DFT results

r2SCAN+rVV10 with HSE06 band edges run on Ge(111) covered by cubic HfO₂(111) finished: band offset VBM(HfO₂) − VBM(Ge) = -3.44 eV, band offset CBM(HfO₂) − CBM(Ge) = 1.32 eV; vs measured: the interface of Ge with HfO2: valence band offset = 3 eV (Ge's edge is the higher, MOCVD film, internal photoemission), conduction band offset = 2.2 eV (HfO2's edge is the higher, film, oxide grown by MBE, internal photoemission)
r2SCAN+rVV10 run on TbMg(100) on La₂Si₂O₇(011) (remark: this method failed a lab check: work of separation) finished: interface separation energy = 1.18 J/m2
r2SCAN+rVV10 with HSE06 band edges run on Rh(001) on Sn-ended SrSnO3(010) (orthorhombic perovskite structure) finished: n-SBH = 1.15 eV
HSE06 + SOC run on SiGe (Ge content 18.75%)/SiGe (Ge content 43.75%) heterojunction, (110) orientation, at the in-plane lattice constant of Si finished: band offset CBM(Si₀.₅₆₂₅Ge₀.₄₃₇₅) − CBM(Si₀.₈₁₂₅Ge₀.₁₈₇₅) = 0.060 eV, band offset VBM(Si₀.₈₁₂₅Ge₀.₁₈₇₅) − VBM(Si₀.₅₆₂₅Ge₀.₄₃₇₅) = -0.264 eV, theoretical energy gap of Si₀.₈₁₂₅Ge₀.₁₈₇₅ = 0.955 eV, theoretical energy gap of Si₀.₅₆₂₅Ge₀.₄₃₇₅ = 0.752 eV
r2SCAN with HSE06 band edges run on InBi on GaN(0001) (remark: this method failed its lab check) finished: n-SBH = 0.76 eV, p-SBH = 2.40 eV
r2SCAN with HSE06 band edges run on Pt₅Ga₃/ZnO(0001) (remark: this method failed its lab check) finished: n-SBH = 0.15 eV, p-SBH = 2.35 eV
DFT-r2SCAN run on amorphous SiO₂/largely crystalline HfO₂ stack with an Tm–Zr oxide layer, 50% Tm and 50% Zr (remark: a learned potential made the glass) finished: threshold voltage shift = -0.135 V, increase in total thickness (Δd) = 2.584 Å, formation energy per cation from the crystalline oxide = 0.281 eV
r2SCAN+rVV10 with HSE06 band edges run on MgO(110) (rock salt type)/RuAl(110) interface finished: n-SBH = 2.82 eV
r2SCAN+rVV10 run on Mo₂N(101) (anti-anatase type)/K(110) interface finished: interfacial distance = 2.01 Å
DFT-r2SCAN run on amorphous SiO₂/largely crystalline HfO₂ stack with an Al–Ge oxide layer, 50% Al and 50% Ge (remark: a learned potential made the glass) finished: threshold voltage shift = 0.237 V, increase in total thickness (Δd) = 2.347 Å, formation energy per cation from the crystalline oxide = 0.337 eV
r2SCAN+rVV10 run on V-terminated V₃Si(001) (A15 type)/Al₃Sc(111) interface finished: work of interfacial separation per unit area = 3.22 J/m2, adhesion work (no more than twice the surface energy of the metal) = 3.00 J/m2, angle of contact = 0 deg, interfacial distance = 1.63 Å
r2SCAN with HSE06 band edges run on YSi/ZnO(0001) (remark: this method failed its lab check) finished: n-SBH = 0.25 eV, p-SBH = 2.25 eV
r2SCAN+rVV10 with HSE06 band edges run on Fm-3m KBr(100) on P3121 GeO2(10-11) finished: band offset VBM(KBr) − VBM(GeO₂) = 2.85 eV, band offset CBM(KBr) − CBM(GeO₂) = 2.94 eV
DFT-r2SCAN run on crystalline Hf₃AlN₄ on a-ZrO₂, with 7 interfacial O atoms per nm² (remark: a learned potential made the glass) finished: electrode work function (WF) after interface cleavage = 5.544 eV
r2SCAN+rVV10 run on YCu₅(112̄1) on RbTbSe₂(101̄4) (remark: this method failed a lab check: work of separation) finished: interface separation energy = 1.14 J/m2
r2SCAN+rVV10 with HSE06 band edges run on Sb₂Te₂Se/InSe vdW heterojunction (remark: this method failed a lab check: barrier for holes) finished: band offset VBM(InSe) − VBM(Sb₂Te₂Se) = -1.215 eV
r2SCAN with HSE06 band edges run on RuB₂/diamond(001) (remark: this method failed its lab check) finished: n-SBH = 4.59 eV, p-SBH = 0.70 eV
r2SCAN+rVV10 run on Imma SiB3(110) on 6H SiC(10-10) finished: minimum distance across the interface d_min = 1.57 Å
r2SCAN+rVV10 with HSE06 band edges run on LaAlO₃(101̄0) (rhombohedral perovskite type)/Os(0001) interface finished: n-SBH = 2.18 eV
r2SCAN+rVV10 run on Fm-3m HfO2(111) on P4/ncc Sr3SiO5(101) finished: interface separation energy = 1.77 J/m2, minimum distance across the interface d_min = 1.97 Å, interfacial dipole energy = 1.39 eV
dielectric-dependent PBE0 run on 4H-SiC with an a-Nb₀.₉Dy₀.₁O₁.₇₅N₀.₄₄ overlayer (remark: a learned potential made the glass; 4f levels left out) finished: theoretical Eg,ins = 3.781 eV
r2SCAN+rVV10 run on SrS(100) on SrO(100) finished: interface separation energy = 0.42 J/m2, minimum distance across the interface d_min = 2.55 Å, interfacial dipole energy = 0.26 eV
r2SCAN+rVV10 run on Mg(101̄0) on GeAsSe(001) finished: minimum distance across the interface d_min = 2.51 Å, interfacial dipole energy = -1.02 eV
r2SCAN+rVV10 run on Pm-3m ZrIr3(100) on Fm-3m Yb(100) finished: interface separation energy = 3.96 J/m2, minimum distance across the interface d_min = 2.83 Å